crystal; space group; system; functional; mean U by linear response in r2SCAN [eV]; mean V to the ligands by linear response in r2SCAN [eV]
AgAlMn2Te4; C2; element: Mn; r²SCAN+U+V; 4.56; -0.07